Simulation summary

[rev-vdW-DF2] Sc3Pd2Mg (P4/mmm) (remark: doubtful: it includes the strain energy of another functional's geometry): enthalpy of formation = -0.64 eV atom⁻¹